Computed values

Pca2₁ ZrO2 with 6.25% Si on the cation sites, (001) film with εxx = εyy = -2% in the film plane, one quasirandom Zr30Si2O64 supercell, monodomain, index 1 for the long axis, index 3 for the polarization direction relative to fluorite by PBEsol (remark: not checked against measurements; functionals disagree widely) -> out-of-plane d33,f of a substrate-clamped film -3.91 pm/V
polar orthorhombic (Pca2_1) ZrO2, Ga on 6.25% of cation sites, Sc on 6.25% of cation sites, compensating O vacancies on 3.12% of O sites, no applied stress, random alloy modelled by one Zr28Ga2Sc2O62 SQS, single-domain, axis convention: 1 the longest axis, 3 parallel to P on the fluorite-referenced branch by LDA (remark: not checked against measurements; the polar phase is strongly distorted; functionals disagree widely) -> effective piezoelectric coefficient d33,f of a clamped film along c -24.19 pm/V
Hf0.5Zr0.5O2:Ga (Pca2₁, 6.25% cation-site substitution, 1.56% of O sites vacant for charge balance), (001) film with εxx = εyy = -2% in the film plane, one quasirandom Hf15Zr15Ga2O63 supercell, monodomain, index 1 for the long axis, index 3 for the polarization direction relative to fluorite by r²SCAN (remark: not checked against measurements) -> out-of-plane d33,f of a substrate-clamped film -0.84 pm/V
wurtzite AlN doped with 16.7% Sc on the cation sites, (0001) film, +1% biaxial strain, one Al40Sc8N48 SQS, single-domain by PBEsol (remark: not checked against measurements) -> out-of-plane d33,f of a substrate-clamped film 10.29 pm/V
wurtzite Al0.75Sc0.25N doped with 16.7% Ga on the cation sites, (0001) film, +3% biaxial strain, one Al28Sc12Ga8N48 SQS, single-domain by r²SCAN (remark: the same calculation in r2SCAN+rVV10 missed its lab check) -> out-of-plane d33,f of a substrate-clamped film 14.29 pm/V
polar HfO2 (Pca2_1, No. 29) with 12.5% overall cation-site Al occupancy built up by successively filling adjacent cation layers parallel to the bc plane and 3.12% of the O positions left empty to compensate, unstressed Hf28Al4O62 supercell, single-domain, long axis labelled 1, positive 3 along the polarization relative to the fluorite parent phase by r²SCAN (remark: not checked against measurements; the polar phase is strongly distorted) -> effective piezoelectric coefficient d33,f of a clamped film along c -5.75 pm/V
O-deficient orthorhombic Pca2_1 Hf0.5Zr0.5O2 with uncompensated vacancies on 3.12% of the O sites, (001) film with εxx = εyy = 0% in the film plane, one quasirandom Hf16Zr16O62 supercell, monodomain, index 1 for the long axis, index 3 for the polarization direction relative to fluorite by r2SCAN+rVV10 (remark: not checked against measurements) -> out-of-plane d33,f of a substrate-clamped film -5.23 pm/V
wurtzite ZnO with Sr on 33.3% of the cation sites, stress-free, one quasi-random Zn32Sr16O48 cell, single domain by r2SCAN+rVV10 (remark: this method missed its lab check; linear only in small strains) -> effective piezoelectric coefficient d33,f of a clamped film along c 9.29 pm/V
HfO2:Sr (Pca2₁, 3.12% cation-site substitution, 1.56% of O sites vacant for charge balance), (001) film with εxx = εyy = -3% in the film plane, one quasirandom Hf31SrO63 supercell, monodomain, index 1 for the long axis, index 3 for the polarization direction relative to fluorite by LDA (remark: not checked against measurements; functionals disagree widely) -> out-of-plane d33,f of a substrate-clamped film -1.80 pm/V
wurtzite GaN doped with 25% Sc on the cation sites, (0001) film, +3% biaxial strain, one Ga36Sc12N48 SQS, single-domain by PBEsol (remark: the same calculation in r2SCAN+rVV10 missed its lab check) -> out-of-plane d33,f of a substrate-clamped film 12.07 pm/V
polar orthorhombic (Pca21) ZrO2 with Ca on 3.12% of the cation sites and compensating vacancies on 1.56% of the O sites, (111) film at -2% biaxial strain, one quasi-random Zr31CaO63 cell, single domain, axis 1 the long one and 3 along the polarization as counted from fluorite by LDA (remark: not checked against measurements) -> out-of-plane d33,f of a substrate-clamped film -4.04 pm/V
wurtzite AlN with 8.33% Mg and 8.33% Zr on the cation sublattice, (0001) film, +3% biaxial strain, one Al40Mg4Zr4N48 SQS, single-domain by LDA (remark: the same calculation in r2SCAN+rVV10 missed its lab check) -> out-of-plane d33,f of a substrate-clamped film 15.98 pm/V
wurtzite AlN doped with 16.7% Lu on the cation sites, (0001) film, 0% biaxial strain, one Al40Lu8N48 SQS, single-domain by PBEsol (remark: the same calculation in r2SCAN+rVV10 missed its lab check) -> out-of-plane d33,f of a substrate-clamped film 7.26 pm/V
Pca2₁ HfO2 with 12.5% Ti on the cation sites, (111) film with εxx = εyy = 0% in the film plane, one quasirandom Hf28Ti4O64 supercell, monodomain, index 1 for the long axis, index 3 for the polarization direction relative to fluorite by r²SCAN (remark: not checked against measurements) -> out-of-plane d33,f of a substrate-clamped film -4.26 pm/V
Pca2₁ ZrO2 with 6.25% Ti on the cation sites, (001) film with εxx = εyy = -3% in the film plane, one quasirandom Zr30Ti2O64 supercell, monodomain, index 1 for the long axis, index 3 for the polarization direction relative to fluorite by r²SCAN (remark: not checked against measurements; functionals disagree widely) -> out-of-plane d33,f of a substrate-clamped film -0.86 pm/V
germanium-doped Pca2_1 ZrO2 (6.25% of cation sites) with the dopants filling neighbouring cation planes perpendicular to the polar c axis successively, unstressed Zr30Ge2O64 supercell, single-domain, long axis labelled 1, positive 3 along the polarization relative to the fluorite parent phase by LDA (remark: not checked against measurements) -> effective piezoelectric coefficient d33,f of a clamped film along c -4.89 pm/V